formula	space group	method	remark	energy of formation [eV/atom]
La2Ti2SiO9	C2/m	r2SCAN+D3(BJ)-ATM	-	-3.56
Al4Se3S3	Cm, monoclinic	r2SCAN+D3(BJ)	-	-1.13
BaPbLu4O8	Amm2	MACE-MPA-0 (machine-learned potential)	-	-3.24
NaBeN	Cmce, orthorhombic	r2SCAN meta-GGA	-	-0.79
NaTaOCl4	C2	r2SCAN+D3(BJ)	-	-2.08
MgZn5Te6	Pmm2, orthorhombic	PBEsol+D3(BJ)	doubtful: it includes the strain energy of another functional's geometry	-0.36
AsTaO4	I41/a	r2SCAN+D3(BJ)	doubtful: it includes the strain energy of another functional's geometry	-2.01
K2Te5	C2/m, monoclinic	PET-OMAD-S (machine-learned potential)	-	-0.51
Mg3InGe8	R-3m, rhombohedral	AM05	-	0.01
YPdHgGe2	I-4m2, tetragonal	PBEsol+SOC	doubtful: it includes the strain energy of another functional's geometry	-0.53
BaZnOS	Cmcm, orthorhombic	DFT-LDA	doubtful: it includes the strain energy of another functional's geometry	-2.01
Li2TiI6	R-3, rhombohedral	r2SCAN+rVV10+SOC	-	-1.34
Mg2GeS4	Fd-3m	GGA-PBEsol	-	-0.93
MgCdCa2O4	R3m	HSE06 hybrid DFT	doubtful: it includes the strain energy of another functional's geometry	-2.26
Sc3YAl2N6	P-3m1	WC	doubtful: it includes the strain energy of another functional's geometry	-1.96
Ti4Bi2Sb5As	Amm2	BEEF-vdW	-	-0.28
Rb5H4Cl	Immm, orthorhombic	r2SCAN+D4	doubtful: it includes the strain energy of another functional's geometry	-0.67
Ti2Mo2Cu	I4/mmm, tetragonal	PET-OMat-S (machine-learned potential)	-	-0.13
TiNbC2	R-3m, rhombohedral	HSE06 hybrid DFT	doubtful: it includes the strain energy of another functional's geometry	-0.89
TaMnTe4	P2/m	vdW-DF-cx	doubtful: it includes the strain energy of another functional's geometry	-0.16
HfZr3F8	R3m, rhombohedral	rVV10	-	-2.94
GaAlBSb3	Imm2, orthorhombic	GGA-PBEsol	-	0.18
Mg3PI3	Pm, monoclinic	vdW-DF2	-	-1.19
Cu4As	I4/m	SOGGA11	-	-0.02